| Crystal | Space group | System | Theory | Remark | Result |
|---|---|---|---|---|---|
| monoclinic HfO2 | P21/c | In on Hf's site next to Lu on Hf's site, net spin 1 μB at charge -1 and 0 μB at charge -2, in a metastable form at charge -2 | r2SCAN | one charge is never the lowest (negative U); the pair isn't bound at some charges; from an extrapolated curve; such values missed their lab check | relaxation energy (charge -1, from the geometry of charge -2) 0.47 eV; Huang Rhys factor (charge -1, from the geometry of charge -2) 14 |
| amorphous indium gallium oxide with an atomic In:Ga ratio of 2:1 | - | Ga atom (bonded to 4 O; 2.65 Å from the defect) at interstitial H (charge -1; as H on metal; nearest metals In at 1.7 Å, Ga at 2.6 Å, In at 2.8 Å, In at 3.0 Å and In at 3.4 Å) | r2SCAN | not checked against measurements; a learned potential made the glass; usually not the lowest form at this charge; includes a lasting rearrangement of the glass; without the cell's charged background, about 0.2 eV higher per unit of positive charge; with the core hole its sign may differ | initial-state Ga 1s binding-energy shift (relative to its element's mean in the defect-free film) 0.00 eV; initial-state Ga 1s binding-energy shift (relative to the same atom without the defect) -0.06 eV |
| α-cristobalite SiO2(101) with a single-silanol density of 4.9 nm⁻² | - | reaction O-SiH(NMe2)2* + OH → O-SiH(NMe2)(OH)* + NMe2 (ligand's substitution by a radical; following O-H* + SiH(NMe2)3 → O-SiH(NMe2)2* + HNMe2; the grafted Si is bonded to one O of the surface), in-plane supercell area of 1.63 nm² | transition-state theory on HSE06-D3(BJ)//r2SCAN+rVV10 with a ωB97M-V cluster correction | not checked against measurements; a higher saddle may lie on the way; an electron probably moves, or a bond changes, on adsorption; the products lie above the transition state; the surface has already gained unpaired spins | log10 of the rate constant of crossing the barrier in s⁻¹ (from the adsorbed state, 100 °C) 10.2; log10 of the rate constant of crossing the barrier in s⁻¹ (from the adsorbed state, 200 °C) 10.9; log10 of the rate constant of crossing the barrier in s⁻¹ (from the adsorbed state, 300 °C) 11.3; log10 of the rate constant of crossing the barrier in s⁻¹ (from the adsorbed state, 400 °C) 11.6 |
| dicobalt hexacarbonyl tert-butylacetylene adsorbed on GaN(0001), with NH2 on three in four of the top Ga atoms and NH3 on the rest | - | adsorbed as the whole molecule, 0.95 per square nanometre | ωB97M-V//r2SCAN+rVV10 | not checked against measurements; the slab has an unscreened polarization field | adsorption energy (negative if bound) -0.94 eV |
| clean Mo(110) surface | - | band of the symmetric Mo-N stretch of N bonded to C and three Mo (mixed with the motion of the slab's own bonds; one mode per cell) at the reacting site after the step NMe2* → NMe* + CH3* (earlier: NMe2 is adsorbed alone), in-plane cell area of 1.1 nm² | r2SCAN+rVV10 | the product may have lower forms | mean length of the stretching bonds 2.103 Å; Cartesian force constant between the bond's two atoms (along the bond) 6.9 eV/Å²; share of the named motion in the band 42 % |
| t-phase Hf0.5Zr0.5O2 (space group P42/nmc) with 6.25 cation% Ge and 6.25 cation% Ti | - | zero stress, one Hf14Zr14Ge2Ti2O64 special quasirandom structure (SQS) | r2SCAN+rVV10 | - | mean bond length of Ge 1.788 Å; mean bond length of Hf 2.126 Å; mean bond length of Zr 2.133 Å |
| fluorinated bixbyite Y2O3(111), with 3.1 bridging F per nm² | - | O atom (in CHO2; bonded to C, and to 2 Y of the surface) of reacted HCOOH (split into CHO2 (on Y) and H (on O)), coverage 0.52 per nm² | r2SCAN+rVV10 | other products may be lower | bond length O-C 1.27 Å; shortest bond length O-Y (to the surface) 2.59 Å; longest bond length O-Y (to the surface) 2.60 Å; height above the adsorbate-free surface's top heavy atom 0.2 Å |
| single Mo atom on freestanding pristine monolayer 1T-SnS2 | - | at the site with the largest binding energy | r2SCAN+rVV10 | a lower state that displaces an atom of the sheet isn't counted | Hirshfeld moment of Mo 0.00 μB; net spin moment 0.0 μB |